{"compound": "m-ZrO2 (-111) slab in vacuum (P21/c, 6 cation layers)", "system": "dysprosium doping in the second cation plane, 2 Dy in place of Zr plus 1 O vacancy per 44 Å², bare surfaces", "method": "one-shot HSE06 on r2SCAN+rVV10 orbitals and geometries", "remark": "not checked against measurements; includes a move of the O vacancy to the surface", "Dy incorporation energy per Dy (bixbyite Dy2O3 in, monoclinic ZrO2 out) [eV per Dy]": 0.162}